First-principles data

Calculations on the CGeSi2(110) surface (Pmn21) (9.2 Å film) with revPBE yield a density of states within about 0.2 eV of the Fermi level of 0.230 states/eV per atom.

Calculations on GeRh (Pnma) with DFT (PBEsol) yield a density of states within about 0.2 eV of the Fermi level of 0.493 states/eV per atom.

With DFT (PBEsol), we obtain for AuPdZn2 (Fm-3m) a density of states within about 0.2 eV of the Fermi level of 0.321 states/eV per atom and a mean Fermi velocity of 11.18 10⁵ m/s.

Calculations on the CaNi2P2(100) surface (I4/mmm) (7.7 Å film) with DFT (PBE) yield a density of states within about 0.2 eV of the Fermi level of 0.502 states/eV per atom.

With DFT (PBEsol), we obtain for the (001) face of wilkmanite (Ni3Se4) (15.8 Å film) a density of states within about 0.2 eV of the Fermi level of 0.641 states/eV per atom.

Calculations on the (110) surface of CoNi2Si6 (Immm) (9.3 Å film) with DFT-LDA (remark: doubtful) yield a density of states within about 0.2 eV of the Fermi level of 0.172 states/eV per atom.

With DFT (PBEsol), we obtain for a (110) thin film of CdHf (about 9 Å thick ({100} on the underlying cubic axes), with Tl for the outermost Cd) a density of states within about 0.2 eV of the Fermi level of 0.919 states/eV per atom.

Calculations on a sheet of WReSe4 (Cm) (1 layer) with r2SCAN meta-GGA yield a density of states within about 0.2 eV of the Fermi level of 0.357 states/eV per atom.

With DFT (PBE), we obtain for the AgAlRuTi(110) surface (F-43m) (8.9 Å film) a density of states within about 0.2 eV of the Fermi level of 0.841 states/eV per atom.

Calculations on Al3NPSb (Cm) with r2SCAN meta-GGA yield a density of states within about 0.2 eV of the Fermi level of 0.131 states/eV per atom.

Calculations on the CoFe(010) surface (Cmmm) (16.2 Å film) with DFT (PBE) yield a density of states within about 0.2 eV of the Fermi level of 0.912 states/eV per atom, a spin polarisation near the Fermi level of -66.16 % and a largest spin moment on one atom of 2.832 μB.

Calculations on the GeSiW(010) surface (Cmmm) (15.9 Å film) with DFT-LDA yield a density of states within about 0.2 eV of the Fermi level of 0.368 states/eV per atom.

Calculations on a (111) thin film of Ir (about 11 Å thick) with r2SCAN meta-GGA yield a density of states within about 0.2 eV of the Fermi level of 1.067 states/eV per atom.

With DFT (PBE), we obtain for a (100) film of WO2 (about 10 Å thick) a density of states within about 0.2 eV of the Fermi level of 0.335 states/eV per atom.

With r2SCAN+rVV10+SOC, we obtain for MnP-type PdSi a density of states within about 0.2 eV of the Fermi level of 0.224 states/eV per atom.

With SCAN, we obtain for hcp Cd (P63/mmc) a density of states within about 0.2 eV of the Fermi level of 0.233 states/eV per atom.

With DFT (PBEsol), we obtain for the L12 In3Sc(111) surface (Pm-3m) (7.7 Å film) (remark: doubtful) a density of states within about 0.2 eV of the Fermi level of 0.670 states/eV per atom.

Calculations on the CuAu-type BiLi(110) surface (14.1 Å film) with r2SCAN meta-GGA yield a density of states within about 0.2 eV of the Fermi level of 0.411 states/eV per atom.

With DFT (PBEsol), we obtain for InB2P3 (Imm2) a density of states within about 0.2 eV of the Fermi level of 0.057 states/eV per atom.

Calculations on the (100) surface of ZrSnTe (P4/nmm) (8.2 Å film) with DFT (PBEsol) (remark: doubtful) yield a density of states within about 0.2 eV of the Fermi level of 0.367 states/eV per atom.

Calculations on a (111) thin film of Ir2P (about 10 Å thick) with DFT (PBE) yield a density of states within about 0.2 eV of the Fermi level of 0.336 states/eV per atom.

With DFT (PBE), we obtain for the (11-20) surface of MnNiSeTe (P3m1) (3.9 Å film) (remark: doubtful) a density of states within about 0.2 eV of the Fermi level of 0.639 states/eV per atom, a spin polarisation near the Fermi level of 78.21 % and a largest spin moment on one atom of 3.609 μB.

With DFT-LDA, we obtain for the FePbRu2(110) surface (Fm-3m) (11.0 Å film) a density of states within about 0.2 eV of the Fermi level of 1.190 states/eV per atom, a spin polarisation near the Fermi level of 21.20 % and a largest spin moment on one atom of 3.037 μB.

With optB86b-vdW, we obtain for GeSn (Fmmm) a density of states within about 0.2 eV of the Fermi level of 0.381 states/eV per atom and a mean Fermi velocity of 9.027 10⁵ m/s.

Calculations on an atomically thin sheet of LuS2Se2Ta (Pm) (1 layer) with PBE+D3(BJ) yield a density of states within about 0.2 eV of the Fermi level of 0.129 states/eV per atom.

Calculations on the MoN2W(100) surface (Imm2) (4.3 Å film) with DFT (PBEsol) yield a density of states within about 0.2 eV of the Fermi level of 0.658 states/eV per atom.

With WC, we obtain for the N2TiZr(001) surface (Pmmn) (12.4 Å film) a density of states within about 0.2 eV of the Fermi level of 0.486 states/eV per atom.

Calculations on the AsNb3P3Ta(010) surface (Cm) (8.4 Å film) with DFT (PBEsol) yield a density of states within about 0.2 eV of the Fermi level of 0.638 states/eV per atom.

Calculations on B2CLuNi2 (I4/mmm) with WC yield a density of states within about 0.2 eV of the Fermi level of 0.477 states/eV per atom.

Calculations on NbSe2 (P63/mmc) with r2SCAN meta-GGA yield a density of states within about 0.2 eV of the Fermi level of 0.888 states/eV per atom.

With DFT-LDA, we obtain for Si2TiZr (Pmc21) a density of states within about 0.2 eV of the Fermi level of 0.298 states/eV per atom.

With DFT (PBEsol), we obtain for the (11-20) surface of MoSiC2 (P3m1) (6.2 Å film) a density of states within about 0.2 eV of the Fermi level of 0.353 states/eV per atom.